Computed values

We ran DFT-LDA on Fe$_2$PdPt$_5$ (I4/mmm) (remark: not the ground state) and found that its magnetocrystalline anisotropy energy per unit volume (positive values favor an easy axis) is 5.204 MJ/m³, its atomic orbital magnetic moment (most magnetic element) is 0.082 μB, its energy of mixing ΔE$_{mix}$ (reference states: FePd$_3$ and FePt$_3$, both in space group Pm-3m) is -8.395 meV per atom, its ν$_H$ is 0.330, its polycrystalline longitudinal elastic wave velocity v$_l$ is 4.754 km/s and its transverse wave speed c$_T$ in a polycrystalline solid is 2.394 km/s.